Computed values

* tetragonal Au4Ba2In3Sn [P-4m2]: r²SCAN resistivity times mean free path along worst axis 47.6 ×10⁻¹⁶ Ω m²